We ran ωB97M-V/SMD//B3LYP-D4 with no outer waters on the aqueous conversion of [Sn(NH3)2(H2O)2]²⁺ (distorted seesaw, singlet) to [Sn(NH3)2(H2O)]²⁺ (trigonal pyramidal, singlet) (liquid water as the balancing species) (remark: not checked against measurements) and found that its standard-state Gibbs free energy change (25 °C) is 8.5 kJ mol⁻¹.